compound	case	theory	remark	bond dissociation energy D_0 [eV]
the gas-phase dissociation EtOH → CH3CHOH + H	parent molecule: ethanol	PBE0-D3(BJ)//ωB97X-D3(BJ)	not checked against measurements	3.81
the gas-phase dissociation YBr3 → YBr2 + Br	-	r2SCAN-D4//ωB97X-D3(BJ)	not checked against measurements	4.72
gas-phase dissociation TiCl3(OPh) → TiCl2(OPh) + Cl	-	B2GP-PLYP-D3(BJ)//ωB97X-D3(BJ)	not checked against measurements	4.12
bond scission in a free Si5H12 molecule to form Si(SiH3)3 and SiH3	-	r2SCAN-D4//ωB97X-D3(BJ)	not checked against measurements	2.90
gas-phase dissociation SnMe2(vinyl) → SnMe2 + C2H3	-	r2SCAN-D4//ωB97X-D3(BJ)	not checked against measurements	1.96
SiHClI + Cl channel of gas-phase SiHCl2I dissociation	-	PBE0-D3(BJ)//ωB97X-D3(BJ)	not checked against measurements	4.48
Y(OH) + O channel of gas-phase YO(OH) dissociation	-	ωB97M-V//ωB97X-D3(BJ)	not checked against measurements	6.00
gas-phase dissociation NEtMe2 → (CH3)2NCHCH3 + H	parent molecule: ethyldimethylamine	PBE0-D3(BJ)//ωB97X-D3(BJ)	not checked against measurements	3.68